| Formula | Symmetry | Case | Functional | Real part of the complex refractive index at 589 nm with excitonic effects |
|---|---|---|---|---|
| In4ScY3O12 | Pm, no. 6 | - | HSE06+BSE | 2.111 |
| Na2SrSe2 | P-3m1 | -1% biaxial strain in the (11-20) plane | HSE06+BSE | 2.473 |
| C6N4 | Pm-3m, no. 221 | - | HSE06+BSE | 2.153 |
| LuAlH6 | R-3m | at 2 GPa | HSE06+BSE | 2.773 |